Simulation summary

| compound | space group | method | lowest optical phonon at the zone centre (negative if imaginary) [cm⁻¹] |
|---|---|---|---|
| BiGaSO6 | P312 | PET-OMat-S (machine-learned potential) | 84.59 |